First-principles data

Q: What does HSE06+D3(BJ) give for C<sub>2</sub>MgN<sub>2</sub>S<sub>2</sub> (space group P2<sub>1</sub>/c, No. 14) (with the lattice vectors of C<sub>2</sub>HgN<sub>2</sub>S<sub>2</sub>)?
A: The calculated energy band gap is 4.0 eV.

Q: What does optB88-vdW give for C<sub>2</sub>H<sub>3</sub>AgClN (space group P2<sub>1</sub>/m, No. 11)?
A: The calculated energy band gap is 3.1 eV.

Task: estimate the HSE06 hybrid DFT result for Co<sub>2</sub>NiTa (space group P4/mmm, No. 123).
Answer: calculated energy band gap 0.0 eV

Q: What does HSE06 hybrid DFT give for CdSe<sub>2</sub>Sn<sub>2</sub>Te (space group P3m1, No. 156) (under biaxial strain of +3% in the (0001) plane)?
A: The calculated energy band gap is 0.4 eV.

Task: estimate the HSE06 hybrid DFT result for Cu<sub>4</sub>MgPt (space group F-43m, No. 216).
Answer: calculated energy band gap 0.0 eV

Task: estimate the DFT (PBEsol) result for As2EuSb2Sr (space group Pm).
Answer: calculated energy band gap 0.0 eV

Task: estimate the PBEsol+DMFT result for HfRu<sub>2</sub>Sb (space group P4/mmm, No. 123).
Answer: calculated energy band gap 0.0 eV

As measured, SiC (6H, P63mc) has a band gap of 2.9 eV.
Task: estimate the HSE06 hybrid DFT result for silicon carbide (space group Imm2, No. 44).
Answer: calculated energy band gap 1.0 eV